Computed values

Within SevenNet-l3i5 (machine-learned potential), the (11-20) surface of CsTbS2 (R-3m) (8.1 Å film) is found to have a surface energy of 0.44 J/m^2.
the Nb<sub>2</sub>Fe (100) surface (I4/mmm, no. 139) (7.8 Å film) was studied in GGA-PBEsol, where its surface energy equals 2.74 J/m^2.
the Hf<sub>2</sub>CSn (11-20) surface (R3m, no. 160) (6.6 Å film) was studied in HSE (remark: doubtful: it includes the strain energy of another functional's geometry), where its surface energy equals 2.24 J/m^2.
the FePd<sub>3</sub> (11-20) surface (R-3m, no. 166) (8.2 Å film) was studied in HSE (remark: doubtful: it includes the strain energy of another functional's geometry), where its surface energy equals 1.49 J/m^2.
Within HSE, the KNaEuNbO<sub>5</sub> (100) surface (P4/nmm, no. 129) (8.5 Å film) (remark: doubtful: it includes the strain energy of another functional's geometry) is found to have a surface energy of 0.74 J/m^2.
the aluminum(III) oxide (001) surface (P2<sub>1</sub>/c, no. 14) (10.1 Å film) was studied in HSE12s (remark: doubtful: it includes the strain energy of another functional's geometry), where its surface energy equals 1.42 J/m^2. In the lab, Al2O3 (phase not stated) shows a mean surface energy of 0.905 J/m² (polycrystal).
the Sc<sub>3</sub>CuO (110) surface (Cmcm, no. 63) (9.4 Å film) was studied in r²SCAN, where its surface energy equals 1.48 J/m^2.
Within HISS, the ordered Hf<sub>0.8</sub>Zr<sub>0.2</sub>C (001) surface (I4/m, no. 87) (9.2 Å film) (remark: doubtful: it includes the strain energy of another functional's geometry) is found to have a surface energy of 1.92 J/m^2.
Within HSE, the TaIrSi (001) surface (Pnma, no. 62) (3.6 Å film) (remark: doubtful: it includes the strain energy of another functional's geometry) is found to have a surface energy of 2.95 J/m^2.
Within OFR2, the (001) surface of Ni3P (Cmcm) (9.9 Å film) (remark: doubtful: it includes the strain energy of another functional's geometry) is found to have a surface energy of 2.13 J/m^2.
Within optPBE-vdW, the BaBi<sub>2</sub>O<sub>6</sub> (010) surface (Fddd, no. 70) (4.0 Å film) (remark: doubtful: it includes the strain energy of another functional's geometry) is found to have a surface energy of 0.75 J/m^2.
the Ti<sub>2</sub>GeO<sub>6</sub> (001) surface (P4<sub>2</sub>/mnm, no. 136) (13.2 Å film) was studied in rigid-ion Morse (force field), where its surface energy equals 2.38 J/m^2.
Within r²SCAN, the TaRh<sub>3</sub> (0001) surface (P6<sub>3</sub>/mmc, no. 194) (8.8 Å film) is found to have a surface energy of 2.56 J/m^2.
the ScGe<sub>3</sub> (001) surface (Cmcm, no. 63) (3.8 Å film) was studied in HSE (remark: doubtful: it includes the strain energy of another functional's geometry), where its surface energy equals 0.90 J/m^2.
the NbMo<sub>4</sub>Cr (110) surface (P4/mmm, no. 123) (8.8 Å film) was studied in r2SCAN+rVV10, where its surface energy equals 3.17 J/m^2.
the Zr<sub>2</sub>TiC<sub>2</sub> (010) surface (C2/m, no. 12) (7.0 Å film) was studied in LDA (remark: doubtful: it includes the strain energy of another functional's geometry), where its surface energy equals 2.03 J/m^2.
Within r²SCAN, the (10-11) surface of Pd2CuIn4 (R-3m) (3.6 Å film) is found to have a surface energy of 0.76 J/m^2.
the BaMg<sub>2</sub>Si<sub>2</sub> (100) surface (I4/mmm, no. 139) (11.5 Å film) was studied in vdW-DF-cx (remark: doubtful: it includes the strain energy of another functional's geometry), where its surface energy equals 1.16 J/m^2.
Within PET-OMat-S (machine-learned potential), the (110) surface of Ga2SnTe (I-42d) (6.5 Å film) is found to have a surface energy of 0.37 J/m^2.
the Sc<sub>2</sub>Cu<sub>2</sub>In (101) surface (P4/mbm, no. 127) (12.3 Å film) was studied in AM05 (remark: doubtful: it includes the strain energy of another functional's geometry), where its surface energy equals 1.70 J/m^2.
Within MACE-MPA-0 (machine-learned potential), the Ag<sub>3</sub>CuAl<sub>3</sub> (110) surface (I4mm, no. 107) (10.5 Å film) is found to have a surface energy of 0.86 J/m^2.
The (100) surface of ScAgSe2 (P212121) (7.9 Å film) was studied in r2SCAN+D3(BJ) (remark: doubtful: it includes the strain energy of another functional's geometry), where its surface energy equals 0.62 J/m^2.
The (110) surface of Fe2CoNi4 (I4/mmm) (8.7 Å film) was studied in r²SCAN, where its surface energy equals 2.45 J/m^2.
Within GGA-PBEsol, the (11-20) surface of RuO3 (P6322) (9.4 Å film) is found to have a surface energy of 0.76 J/m^2.